With HSE06 hybrid DFT, we obtain for Au2CuIn2Sn (C2, #5) an average DOS within approximately ±0.2 eV of the Fermi level of 0.304 states/eV per atom.
With HSE06 hybrid DFT, we obtain for AsO2Y2 (I4/mmm, #139) an average DOS within approximately ±0.2 eV of the Fermi level of 0.130 states/eV per atom.
With HSE12s, we obtain for Hf2InN (R-3m, #166) an average DOS within approximately ±0.2 eV of the Fermi level of 0.335 states/eV per atom and a mean Fermi velocity ⟨v_F⟩ of 5.364 10⁵ m/s.
Calculations on As3GaN4 (P3m1) with WC yield an average DOS within approximately ±0.2 eV of the Fermi level of 0.158 states/eV per atom.